- Al(CH₃)₃I/Cu(111) adsorption system: optB88-vdW//rev-vdW-DF2 (remark: the same calculation in rev-vdW-DF2 missed its lab check; an adsorbate has partly split) formation energy (against Al(s), CH4(g), HI(g) and H2(g)) -0.55 eV
- Si–Si bond scission by NH₂O⁻ in water for the silicon model cluster SiH₂(SiH₃)–SiH₃, 3 further explicit waters, etchant at 1 mol/L, associative path: LC-ωPBE-D3(BJ)/SMD//B3LYP-D4 (remark: this method missed its lab check; the change with temperature is unreliable) log10 of the Eyring rate per bond in s⁻¹ (80 °C, 1 mol/L of etchant) -0.5
- ZnInGaO₄ (R3m, rhombohedral), Zn-site Hf (Hf_{Zn}), ordered model, charge +2, no free-carrier scattering, 1e20 defects/cm³, averaged over directions: r2SCAN + T-matrix and Boltzmann transport (remark: this method missed its lab check on dopants that give free carriers; the defect's scattering is probably a little low; the real, disordered material conducts heat much less well) lattice thermal conductivity at 300 K (free paths limited by boundaries to 20 nm) 4.90 W/(m K), lattice thermal conductivity at 300 K (free paths limited by boundaries to 100 nm) 8.07 W/(m K), lattice thermal conductivity at 300 K (free paths limited by boundaries to 1000 nm) 13.3 W/(m K)
- low-density a-SiO₂, one triplet O2 molecule, at one cell's lowest site, centred 3.03 Å from the nearest atom of the undisturbed glass, closest contact O to O 3.07 Å: r2SCAN on r2SCAN+rVV10 geometries (remark: not checked against measurements; the glass is a bond-switching model; the search can miss sites where the gas takes an electron or reacts) solution energy (from the free gas, negative if bound) -0.11 eV
- oxygen vacancy in amorphous In–Ga–Zn–O (In:Ga:Zn = 4:1:1), mean over samples: DD-PBE0 + transition-state theory with r2SCAN prefactors (remark: a learned potential made the glass; not checked against measurements) log10 of the defect's diffusivity in cm²/s (charge +2, at 100 °C) -19.7, log10 of the defect's diffusivity in cm²/s (charge +2, at 200 °C) -15.8, log10 of the defect's diffusivity in cm²/s (charge +2, at 300 °C) -13.2, log10 of the defect's diffusivity in cm²/s (charge +2, at 400 °C) -11.5
- SiF₃N(CH₃)₂(a) → N(CH₃)₂(a) + SiF₃(a) at the Si-terminated MoSi₂(112) surface, tetragonal polymorph: optB88-vdW//rev-vdW-DF2 (remark: not checked against measurements) reaction energy (each species adsorbed separately) -0.61 eV
- the third transition state in the aqueous cleavage of the Si-O bond of Si(OH)3-OSi(OH)3 (a cluster model of SiO2) by water (helped by H3PO4), 3 further explicit waters, etchant at 1 mol/L, associative path; at this point: Si-O breaks and 2 H transfers: ωB97M-V/SMD//B3LYP-D4 Si-O Wiberg bond order (bond to the leaving group) 0.29, intrinsic atomic orbital charge on the central Si 1.88 e, intrinsic atomic orbital charge on the leaving O -0.86 e
- BuOH adsorbed on hydroxylated monoclinic HfO2(-111), with 2.3 terminal OH and 2.3 bridging OH per nm², coverage 0.76 per nm², intact: r2SCAN+rVV10 (remark: not checked against measurements) adsorption energy (negative if bound) -1.62 eV